## TiO2 in the rutile structure with Mg on 1 of the Ti sites and 1 O site left vacant in 8 formula units, most stable candidate in the search, -2% biaxially strained (001) layer with Cm symmetry, rutile prototype axes with b ≥ a
DFT-PBEsol results
remark: not checked against measurements; undoped rutile TiO2 comes out much too soft; includes local shifts around the defects
average a-axis polar displacement of titanium atoms: 0.006 Å
average Ti polar off-centering along b: 0.006 Å
mean Ti polar displacement along the c axis: 0.103 Å

## Pb-doped anatase TiO2 with 1 Pb substituting for Ti and 1 oxygen vacancy per 12 formula units, lowest in energy of the arrangements tried, cell shape and volume relaxed, space group P1, parent anatase cell axes with a ≤ b
DFT-PBEsol results
remark: not checked against measurements; the anatase cell is partly reconstructed; includes local shifts around the defects
average a-axis polar displacement of titanium atoms: 0.049 Å
average Ti polar off-centering along b: 0.001 Å
mean Ti polar displacement along the c axis: 0.045 Å
ionic polarisation (point-charge model, formal valences): 11.8 μC cm⁻²

## perovskite CaTiO3 with 1 Sc for Ti and 1 Ta for Ti in 8 formula units, lowest arrangement found, stress-free, space group P1, pseudocubic axes a ≤ b ≤ c
r²SCAN+rVV10 results
remark: not checked against measurements; includes local shifts around the defects
average a-axis polar displacement of titanium atoms: 0.019 Å
average Ti polar off-centering along b: 0.028 Å
mean Ti polar displacement along the c axis: 0.056 Å

## perovskite SrTiO3:Ca (4 Ca_Sr per 8 f.u.), single SQS, (111) film under 0% biaxial strain, space group P1, pseudocubic axes a ≤ b ≤ c
r²SCAN+rVV10 results
remark: not checked against measurements; the perovskite cell's tilts and polarity may come from its cation order; omits the quantum motion that keeps real SrTiO3 non-polar; includes local shifts around the defects
average a-axis polar displacement of titanium atoms: 0.001 Å
average Ti polar off-centering along b: 0.010 Å
mean Ti polar displacement along the c axis: 0.142 Å

## TiO2 with a rutile-type crystal structure, (100) film strained 50% of the way to the lattice of RuO2, space group Pnn2, the ideal rutile cell's axes
DFT (LDA) results
remark: not checked against measurements; functionals disagree on how polar it is; undoped rutile TiO2 comes out much too soft
average a-axis polar displacement of titanium atoms: 0.000 Å
average Ti polar off-centering along b: 0.000 Å
mean Ti polar displacement along the c axis: 0.043 Å

## perovskite SrTiO3:Ba (3 Ba_Sr per 4 f.u.), lowest arrangement found, (001) film clamped to the lattice of SrRuO3, space group P4mm, pseudocubic axes a ≤ b
r²SCAN+rVV10 results
remark: not checked against measurements; for one orientation of the dopants; omits the quantum motion that keeps real SrTiO3 non-polar; includes local shifts around the defects
average a-axis polar displacement of titanium atoms: 0.000 Å
average Ti polar off-centering along b: 0.000 Å
mean Ti polar displacement along the c axis: 0.173 Å

## (110)-oriented TiO2/GeO2 superlattice in the rutile structure, 1 and 3 cation planes in turn, stress-free, space group Pmm2, the ideal rutile cell's axes a ≤ b
DFT (LDA) results
remark: not checked against measurements; functionals disagree on whether it's polar; undoped rutile TiO2 comes out much too soft
average a-axis polar displacement of titanium atoms: 0.000 Å
average Ti polar off-centering along b: 0.000 Å
mean Ti polar displacement along the c axis: 0.015 Å

## perovskite SrTiO3 with 1 Nb for Ti and 1 N for O in 4 formula units, lowest arrangement found, stress-free, space group P1, pseudocubic axes a ≤ b ≤ c
DFT-PBEsol results
remark: not checked against measurements; functionals disagree on whether it's polar; omits the quantum motion that keeps real SrTiO3 non-polar; includes local shifts around the defects
average a-axis polar displacement of titanium atoms: 0.006 Å
average Ti polar off-centering along b: 0.005 Å
mean Ti polar displacement along the c axis: 0.120 Å

## anatase TiO2 with 1 Be for Ti and 2 Sb for Ti in 8 formula units, lowest arrangement found, stress-free, space group P1, the ideal anatase cell's axes a ≤ b
DFT (LDA) results
remark: not checked against measurements; includes local shifts around the defects
average a-axis polar displacement of titanium atoms: 0.020 Å
average Ti polar off-centering along b: 0.001 Å
mean Ti polar displacement along the c axis: 0.047 Å
ionic polarisation (point-charge model, formal valences): 15.1 μC cm⁻²

## Er-doped anatase TiO2 with 2 Er substituting for Ti and 1 oxygen vacancy per 12 formula units, lowest in energy of the arrangements tried, cell shape and volume relaxed, space group P1, parent anatase cell axes with a ≤ b
DFT-PBEsol results
remark: not checked against measurements; includes local shifts around the defects
average a-axis polar displacement of titanium atoms: 0.013 Å
average Ti polar off-centering along b: 0.012 Å
mean Ti polar displacement along the c axis: 0.006 Å

## superlattice of alternating (001) layers of perovskite SrTiO3 and BaZrO3, 2 and 2 cation planes in turn, stress-free, space group Pc, pseudocubic axes a ≤ b
DFT-PBEsol results
remark: not checked against measurements; omits the quantum motion that keeps real SrTiO3 non-polar
average a-axis polar displacement of titanium atoms: 0.162 Å
average Ti polar off-centering along b: 0.162 Å
mean Ti polar displacement along the c axis: 0.045 Å

## perovskite SrTiO3, (001) film at +0.5% biaxial strain, space group Ima2, pseudocubic axes a ≤ b
DFT (LDA) results
remark: not checked against measurements; its symmetry isn't settled; omits the quantum motion that keeps real SrTiO3 non-polar
average a-axis polar displacement of titanium atoms: 0.038 Å
average Ti polar off-centering along b: 0.038 Å
mean Ti polar displacement along the c axis: 0.000 Å